Computed values

At the r2SCAN meta-GGA level, MgHf₆In (P4/mmm, No. 123) shows a mean Bader basin volume (Mg) of 6.1 Å³, a mean Bader basin volume (Hf) of 23.3 Å³ and a mean Bader basin volume (In) of 26.2 Å³.
At the r2SCAN meta-GGA level, YTi2Al5 (I4/mmm) shows a mean Bader basin volume (Y) of 15.5 Å³, a mean Bader basin volume (Ti) of 13.1 Å³ and a mean Bader basin volume (Al) of 19.9 Å³.
According to r2SCAN meta-GGA, Sc₄Ru₃Ga (R3̄m, No. 166) has a mean Bader basin volume (Sc) of 10.3 Å³, a mean Bader basin volume (Ru) of 23.9 Å³ and a mean Bader basin volume (Ga) of 21.2 Å³.
At the r2SCAN+U level, huntite-type terbium iron borate shows a mean Bader basin volume (Tb) of 14.2 Å³, a mean Bader basin volume (Fe) of 7.6 Å³, a mean Bader basin volume (B) of 1.5 Å³ and a mean Bader basin volume (O) of 13.1 Å³.
According to r2SCAN meta-GGA, K₂SrP₄O₁₂ (I4̄, No. 82) has a mean Bader basin volume (K) of 19.8 Å³, a mean Bader basin volume (Sr) of 16.4 Å³, a mean Bader basin volume (P) of 2.9 Å³ and a mean Bader basin volume (O) of 16.7 Å³.
At the r2SCAN meta-GGA level, ScV3O9 (C2/c) shows a mean Bader basin volume (Sc) of 8.5 Å³, a mean Bader basin volume (V) of 7.8 Å³ and a mean Bader basin volume (O) of 18.4 Å³.
According to r2SCAN+rVV10, C₁₅H₁₀ClNO₂ (P1̄, No. 2) has a mean Bader basin volume (C) of 9.9 Å³, a mean Bader basin volume (H) of 6.3 Å³, a mean Bader basin volume (O) of 18.8 Å³, a mean Bader basin volume (N) of 11.5 Å³ and a mean Bader basin volume (Cl) of 30.8 Å³.
At the r2SCAN+rVV10 level, Ba₃YTe₄ (P2/c, No. 13) shows a mean Bader basin volume (Ba) of 29.4 Å³, a mean Bader basin volume (Y) of 18.2 Å³ and a mean Bader basin volume (Te) of 50.8 Å³.